DFT results

r²SCAN molecular dynamics predicts that the recoil ejection of HfF4 from the surface of reconstructed bare monoclinic HfO2(001) with O then replaced by 2 F at 11.4 per nm² (collective outward surface-normal recoil of 19.1 eV on HfF4 with its co-shared ligands, 2 Hf-O, 1 Hf-F and 4 F-Hf substrate bonds, Hf 1.22 Å below the highest atom, 1.06 nm² cell, 0 K, one trajectory) (remark: may be off, as the trajectory didn't conserve energy well) has an E_kin,⊥(HfF4) at t = 363.11 fs of 1.49 eV, an E_kin,⊥(HfF4) at t = 410.8 fs of 1.48 eV and an E_kin,⊥(HfF4) at t = 456.25 fs of 1.53 eV.